- perovskite CaTiO3 with 2 K for Ca and 1 O vacancy per 8 formula units, lowest in energy of the configurations tested, no applied stress, space group Pm, referred to pseudocubic axes a ≤ b ≤ c: LDA (remark: not checked against measurements) lattice parameter a 3.783 Å, unit-cell edge length b 3.793 Å, c-axis lattice constant 3.797 Å, V/f.u. 54.48 Å^3
- orthorhombic nickel silicide Ni2Si (Pnma), sulfur hopping between interstitial positions, along the [010] axis of most rapid transport, exposed to H2S and H2 at 1 bar each, treated as a dilute solid solution with no compound precipitation: RPBE + harmonic transition-state theory on rescaled r²SCAN geometries and vibrations (remark: not checked against measurements; the small cell strains the interstitial, raising its energy; the small cell strains the saddle, raising its energy; an unconverged hop may be higher) log₁₀ of the permeability Φ (atoms m⁻¹ s⁻¹) at 100 °C -41.8, log₁₀ of the permeability Φ (atoms m⁻¹ s⁻¹) at 400 °C -14.7, log₁₀ of the permeability Φ (atoms m⁻¹ s⁻¹) at 800 °C -2.0
- hydroxylated monoclinic HfO2 (001) with a bridging OH density of 7.6 nm⁻², reaction O-Zr(NMe2)3* + H2O → O-Zr(NMe2)2(OH)* + HNMe2 (co-reactant's ligand exchange; following O-H* + Zr(NMe2)4 → O-Zr(NMe2)3* + HNMe2; the grafted Zr is bonded to two O and one OH of the surface), 1.06 nm² surface cell: transition-state theory on rev-vdW-DF2//r²SCAN+rVV10 (remark: r2SCAN+rVV10 missed its lab check on barriers; a higher saddle may lie on the way; a lower path may exist; the barrier may be largely the molecule's release from another site) common logarithm of the reaction rate in s⁻¹ per open site under 1 Torr of reactant gas at 100 °C 4.8, common logarithm of the reaction rate in s⁻¹ per open site under 1 Torr of reactant gas at 200 °C 4.2, common logarithm of the reaction rate in s⁻¹ per open site under 1 Torr of reactant gas at 300 °C 3.8, common logarithm of the reaction rate in s⁻¹ per open site under 1 Torr of reactant gas at 400 °C 3.6, log10 of the rate constant (s⁻¹) for reaction from the adsorbed state at 100 °C 5.0, log10 of the rate constant (s⁻¹) for reaction from the adsorbed state at 200 °C 6.8
- non-crystalline InGaZnO4, reaction Ga-O + NH3 → Ga-NH2 + H-O of one molecule with one Ga-O bond, for one 2 Å Ga–O bond chosen for a low-energy transition state, attacked Ga bonded to 5 O, leaving O bonded to 2 Ga and 2 In at 93°, 100° and 121° to that bond: PBE0-D3(BJ) on r²SCAN+rVV10 geometries (remark: a learned potential made the glass) theoretical E_LUMO − E_HOMO at Γ for the starting cell without the molecule 3.34 eV, theoretical HOMO–LUMO gap of the reactant-complex cell at Γ 3.42 eV
- Cu(100) (clean surface), Cl atom (bonded to 4 Cu of the surface) of reacted Si2Cl6 (split into Cl5Si2 (on Cu) and Cl (on Cu)), surface concentration Γ = 0.99 nm⁻²: PBEsol ΔSCF on r²SCAN+rVV10 geometries (remark: its lab check passed, but had no case like this; other products may be lower) BE(Cl 2p3/2) relative to the Fermi edge with single-line experimental calibration 198.73 eV
- hydroxylated m-ZrO2(-111) slab with 4.5 bridge-bonded OH per nm² of surface, surface O atom (bonded to H and Zr; accepting an H bond from N; 0.4 Å above the adsorbate-free surface's top heavy atom) beside intact adsorbed BuNH2, surface concentration Γ = 0.75 nm⁻²: r²SCAN+rVV10 (remark: a bond of the surface opens) length of the O–H bond 0.96 Å, length of the O–Zr bond 2.06 Å, H···A distance as acceptor A in N–H···A 1.89 Å
- NaTaO3 perovskite, biaxially strained (110) film, ε = -2%, Pnma structure: PBEsol (remark: not checked against measurements) theoretical bandgap energy 2.8 eV
- alpha-Ge, substitutional mercury atom (Hg_Ge), at the measured lattice, charge -1, spin 1/2, about Cs symmetry, nucleus: Ge with 3 Ge at 2.42 to 2.45 Å and 1 Hg at 2.51 Å, 4.1 Å from the atom with the most spin, mean of 2 alike: HSE06 (remark: probably depends on the cell's size; sensitive to the k-mesh; the isotropic part lacks core polarization) isotropic hyperfine coupling A_iso of the ⁷³Ge nucleus -5.40 MHz, b(⁷³Ge) (hyperfine tensor with A∥ = a + 2b) -2.45 MHz